crystal; symmetry; theory; calculated smallest valence-to-conduction band separation at the same k-point [eV]
Ag7Cd3Ga9Te20; R3; r2SCAN+rVV10; 1.18
LiGa6Si; Imma; HSE; 1.20
Be2B2O5; Imm2; HSE; 7.70
ZnCo3S4; P-4m2; HSE; 2.94